Computed values

[r2SCAN] Cd3Zn2HgO6 (C2/m): mass density = 8.617 g/cm³, mean nearest-neighbor separation = 2.208 Å, a = 5.678 Å, lattice parameter b = 9.778 Å, lattice parameter c = 5.660 Å, conventional-cell β = 110.3 deg
[MACE-MPA-0 (machine-learned potential)] FeCoB (Ima2): V/N = 8.8 A^3/atom
[LDA (VWN)] Cu2Ce2Mg (P4/mbm), (100) surface plane, 3.9 Å slab: total magnetic moment per atom = 0.48 Bohr magnetons per atom
[LDA] Ni4Sc3Ge2Si2 (Immm): DOS near EF (about ±0.4 eV) = 0.530 states/eV per atom